Computed values

- AlAsO$_{4}$ (Cmmm, #65): r2SCAN+rVV10 electron effective mass m* 0.33 m0
- (10$\bar{1}$0)-oriented Ag$_{3}$Pt$_{2}$Sc$_{3}$ surface (P$\bar{6}$2m, #189), 12.5 Å film: DFT (PBEsol) electronic DOS in a window of about ±0.2 eV centered on the Fermi energy 0.644 states/eV per atom
- ordered MoS₀.₅Se₀.₅Te, nanosheet: DFT (PBEsol) (remark: doubtful) ionization potential (IP) 5.13 eV
- Au$_{4}$Y$_{3}$Si$_{4}$ (Immm, #71): HSE06 hybrid DFT electronic DOS in a window of about ±0.4 eV centered on the Fermi energy 0.278 states/eV per atom
- Hf3Rh4In (R-3m), neutral Hf vacancy (8-fold site), 32-atom cell: PBEsol+DMFT largest lasting magnetic moment of any d shell in the paramagnetic regime 0.113 μB, instantaneous d-shell moment (maximum over sites) 1.233 μB
- AgAuB2O4 (C2): rev-vdW-DF2 (remark: doubtful: the cell and its end members may not have kept one structure) excess enthalpy over a mechanical mixture of C2/c AgBO$_{2}$ and C2/c AuBO$_{2}$ -15.18 meV/atom
- Sn6CGe5 (P1), P substituting for Ge (site 5 of 5), 1 in 10: rMS-RPBEl electronic DOS in a window of about ±0.4 eV centered on the Fermi energy 0.209 states/eV per atom
- Zr6IrBiSb (P-6): TM electronic DOS in a window of about ±0.4 eV centered on the Fermi energy 0.793 states/eV per atom, excess enthalpy over a mechanical mixture of P$\bar{6}$2m Zr$_{6}$IrSb$_{2}$ and P$\bar{6}$2m Zr$_{6}$IrBi$_{2}$ -1.226 meV/atom
- Ni$_{2}$IrHf$_{5}$ (Fmmm, #69), neutral vacancy on the iridium sublattice, 32-atom cell: r2SCAN meta-GGA mean outward NN displacement Δr around the defect -0.027 Å, maximum host-atom displacement 0.100 Å
- HgCu$_{2}$SiS$_{4}$ (Pmn2$_{1}$, #31), bismuth dopant on a mercury site, 1 in 4: r2SCAN meta-GGA a-axis length 7.841 Å, cell parameter along the b axis 6.365 Å, lattice constant c 6.269 Å, average distance from the dopant site to its 4 nearest neighbors 2.794 Å, volume change per atom 1.767 %
- Al$_{5}$ZnS$_{8}$ (F$\bar{4}$3m, #216): r2SCAN+SOC (remark: doubtful) electronic DOS in a window of about ±0.4 eV centered on the Fermi energy 0.153 states/eV per atom
- Ga$_{2}$AgLa$_{8}$ (P$\bar{1}$, #2), neutral gallium self-interstitial, 33-atom cell: DFT (PBEsol) maximum host-atom displacement 3.091 Å
- BaYAgSSe2 (Cmcm): DD-r2SCANH theoretical largest spacing between adjacent energy levels near the Fermi level 2.671 eV, theoretical energy gap between occupied and unoccupied states 2.671 eV
- ScAu, (110) film, about 14 Å thick, with Mn for the outermost Sc: MS-PBEl electronic DOS in a window of about ±0.2 eV centered on the Fermi energy 0.518 states/eV per atom, near-E$_{F}$ spin polarization -5.87 %, maximum local spin moment 4.342 μB
- Hf2Zr2S7Se (P3m1), neutral Hf interstitial, 48-atom cell: HSE06+D3(BJ) theoretical largest spacing between adjacent energy levels near the Fermi level 0.546 eV, theoretical energy gap between occupied and unoccupied states 0.000 eV
- Fe$_{6}$B$_{2}$Si (Immm, #71), neutral silicon on the boron site (9-fold site), 36-atom cell: DFT (PBEsol) mean outward NN displacement Δr around the defect 0.104 Å, maximum host-atom displacement 0.164 Å